With r²SCAN + spin-orbit coupling, we obtain for HgC₁₂N₆H₈Br₂ (No. 2) (remark: The undoped crystal's own electrons and holes change the coefficient by 10 μV/K or more up to 10¹⁸ per cm³ at 900 K, and the second set's often at heavier doping and lower temperature too. Those values hang on the gap, and on giving electrons and holes the same relaxation time. r2SCAN usually makes a gap too narrow. HSE06 gives these bands a gap of 2.51 eV) an intrinsic Seebeck coefficient at 900 K with DOS scattering of 481 uV/K.
With HSE06 + spin-orbit coupling, we obtain for α-Mg₃Bi₂ (No. 164) an intrinsic Seebeck coefficient at 300 K with DOS scattering of -33 uV/K, an intrinsic Seebeck coefficient at 600 K with DOS scattering of -48 uV/K and an intrinsic Seebeck coefficient at 900 K with DOS scattering of -48 uV/K.
With HSE06 + spin-orbit coupling, we obtain for BaAg₂ZrS₄ (No. 23) an intrinsic Seebeck coefficient at 900 K with DOS scattering of 825 uV/K.
With r²SCAN + spin-orbit coupling, we obtain for Cs₂PdI₂Br₄ (No. 139) (remark: The undoped crystal's own electrons and holes change the coefficient by 10 μV/K or more up to 10¹⁹ per cm³ at 600 K and up to 10²⁰ at 900 K, and the second set's often at heavier doping and lower temperature too. Those values, of which some even have their sign reversed, hang on the gap, and on giving electrons and holes the same relaxation time. r2SCAN usually makes a gap too narrow. HSE06 gives these bands a gap of 1.02 eV) an intrinsic Seebeck coefficient at 300 K with DOS scattering of -747 uV/K, an intrinsic Seebeck coefficient at 600 K with DOS scattering of -418 uV/K and an intrinsic Seebeck coefficient at 900 K with DOS scattering of -310 uV/K.
With r²SCAN + spin-orbit coupling, we obtain for CaZnAsF (No. 129) an intrinsic Seebeck coefficient at 900 K with DOS scattering of -716 uV/K.
Calculations on ZnWO₄ (No. 14) with r²SCAN + spin-orbit coupling (remark: The undoped crystal's own electrons and holes change the coefficient by 10 μV/K or more up to 10¹⁸ per cm³ at 900 K, and the second set's often at heavier doping and lower temperature too. Those values hang on the gap, and on giving electrons and holes the same relaxation time. r2SCAN usually makes a gap too narrow. HSE06 gives these bands a gap of 2.03 eV) yield an intrinsic Seebeck coefficient at 600 K with DOS scattering of -127 uV/K and an intrinsic Seebeck coefficient at 900 K with DOS scattering of -215 uV/K.
With HSE06 + spin-orbit coupling, we obtain for CdGaSbS (No. 160) an intrinsic Seebeck coefficient at 600 K with DOS scattering of -431 uV/K and an intrinsic Seebeck coefficient at 900 K with DOS scattering of -322 uV/K.
With r²SCAN + spin-orbit coupling, we obtain for BaSe2 (C2/c) (remark: The undoped crystal's own electrons and holes change the coefficient by 10 μV/K or more up to 10¹⁹ per cm³ at 900 K, and the second set's often at heavier doping and lower temperature too. Those values, of which some even have their sign reversed, hang on the gap, and on giving electrons and holes the same relaxation time. r2SCAN usually makes a gap too narrow. HSE06 gives these bands a gap of 1.58 eV) an intrinsic Seebeck coefficient at 600 K with DOS scattering of -830 uV/K and an intrinsic Seebeck coefficient at 900 K with DOS scattering of -627 uV/K.